Calculated properties

At the DFT (r2SCAN) level, CoGe4 [Ccce, #68] (remark: doubtful) shows an atomic volume of 16.5 A^3/atom.
According to DFT (r2SCAN), BaSrGeSe4 [Pm] has an orientationally averaged effective hole mass (harmonic average) of 0.497 mₑ and a highest phonon frequency at q = 0 for the cell used in the calculation of 297.2 cm⁻¹.
At the DFT (r2SCAN) level, K3Na6As2P [Immm, #71] ((010) plane strained biaxially by +3%) (remark: without LO-TO splitting) shows an ω_max(Γ) of 203 cm⁻¹.
According to DFT (r2SCAN), HfGeP [P4/nmm] has an atomic volume of 17.5 A^3/atom.
At the r2SCAN+D3(BJ) level, HfSeS [P3m1, #156] (superlattice period 3 + 3) shows a directionally averaged lattice thermal conductivity κ_L at room temperature of 8.695 W/mK, a basal-plane (⊥ c) lattice thermal conductivity at room temperature of 12.59 W/mK, a lattice thermal conductivity κ_L along c at room temperature of 0.913 W/mK and a lattice thermal conductivity (κ_xx + κ_yy + κ_zz)/3 at room temperature with one isotope per element of 8.788 W/mK.
According to hybrid DFT (HSE06), BaSrPdAg [Amm2, #38] (remark: doubtful: it includes the strain energy of another functional's geometry) has a formation energy per atom of -0.47 eV/atom.
According to DFT (r2SCAN), Sr5Ga [P4/mmm, #123] has a phonon-limited in-plane resistivity ρ_ab at room temperature of 35.64 μΩ cm, a ρ_ph(300 K) along c of 38.62 μΩ cm and a mean free path of electrons at room temperature of 10.64 nm.
At the MACE-MPA-0 (machine-learned potential) level, Ru2CuNi [P4mm, #99] (remark: without LO-TO splitting) shows an ω_max(Γ) of 220 cm⁻¹.
According to DFT (LDA), CoIrAg [I4mm, #107] (cell parameters taken from CoNiAg) has a calculated E_gap of 0.00 eV.
According to TASK, Ca3SbBr3 [Pm-3m, #221] has an electron effective mass of 0.46 mₑ.
At the r2SCAN+SOC level, TaRu3In2 [P4/mmm, #123] shows an atomic volume of 16.2 A^3/atom.
According to DFT (PBEsol), PtNiAgAl3 [P4mm] has an atomic volume of 14.0 A^3/atom.